Simulation summary

| compound | space group | system | functional | cell volume per atom [Å^3/atom] |
|---|---|---|---|---|
| GeSn7 | P-43m, no. 215 | uniaxial [110] strain of +1.6% | SCAN | 34 |
| YIn3N4 | Pm-3m | - | GGA-PBE | 13 |